First-principles data

We ran SOGGA on the (10-10) surface plane of BiLa2S (R-3m) (7.6-Å-thick slab) and found that its average DOS within approximately ±0.2 eV of the Fermi level is 0.791 states/eV per atom.
We ran PET-OMAD-S (machine-learned potential) on Al3ZnSc2 (R-3m) and found that its V/N is 17 Å^3/atom.
We ran GGA-PBEsol on Sn4Cu2Au (R-3m) and found that its computed bandgap energy is 0.0 eV.
We ran GGA-PBEsol on the (11-20) surface of BaHfP2 (R-3m) (7.8 Å film) and found that its surface energy per unit area is 0.9 J m⁻².